Computed values

With DFT-PBEsol, we obtain for Ti2TaNbO8 [Pm] (+2.4% biaxial strain in the (100) plane, other dimensions held) (remark: doubtful) an average DOS within approximately ±0.4 eV of the Fermi level of 0.514 states/eV per atom. With DFT (LDA), we obtain for Cu2NiS8Ti3 [R-3m] (+0.8% biaxial strain in the (0001) plane) an average DOS within approximately ±0.4 eV of the Fermi level of 0.485 states/eV per atom and a maximum spin magnetic moment on a single atom of 0.000 μ_B.